DFT results

MACE-MPA-0 (machine-learned potential) gives monoclinic Ni₇Cu₃ (C2/m, no. 12) a formation energy of 0.0 eV/atom.
HSE06+D3 predicts that alpha-tetrafluoromethane (C2/c, no. 15) (under an applied pressure of 0.5 GPa) has a density of 2.321 g/cm³, a mean distance to the nearest neighbour of 1.325 Å, a shortest distance from F to its first shell of neighbours of 1.325 Å and a longest distance from F to its first shell of neighbours of 1.325 Å.
r²SCAN gives Bi3Sb2Se2 (C2/m) (on the lattice of Bi3Sb2Te2) a theoretical band gap of 0.0 eV.
HSE06 gives Mg3Hg2SeTe4 (R3m) (+2% biaxial strain in the (0001) plane) a theoretical band gap of 1.1 eV.
LDA gives tetragonal TiMoRu₂ (P4/mmm, no. 123) ((100)-plane biaxial strain: +1.6%, cell clamped out of plane) a mean Fermi velocity of 4.088 10⁵ m/s.
GGA-PBEsol gives tetragonal Y₂Co₅P₂ (P4/mmm, no. 123) ((001) in-plane biaxial strain of +1.5%) a volume of 14 Å³/atom.
HSE12s gives hexagonal CoAl₃ (P6₃/mmc, no. 194) ([0001] axis strained uniaxially by +2.25%) a theoretical band gap of 0.0 eV.
r²SCAN gives tetragonal Au₂CuIn (P4/mmm, no. 123) a density of 13.95 g/cm³, a mean distance to the nearest neighbour of 2.851 Å, a lattice constant a of 4.205 Å, a lattice constant c of 3.852 Å and a mean distance from the Au site to its 12 nearest neighbours of 2.892 Å.